Computed values

Ba<sub>4</sub>Co<sub>2</sub>Sb<sub>2</sub>O<sub>9</sub> [Fmmm]
functional: PBE+U
cell length a: 8.531 Å
unit-cell edge length b: 8.736 Å
unit cell dimension c: 16.00 Å

HfSnGe<sub>4</sub>Si<sub>2</sub>O<sub>16</sub> [C2/m], +4.5% shear strain between [001] and [010]
functional: DFT (PBEsol)
orientationally averaged effective hole mass (harmonic average): 1.495 mₑ
energy relative to the unstrained structure: 7.727 meV/atom
τ: 5.642 GPa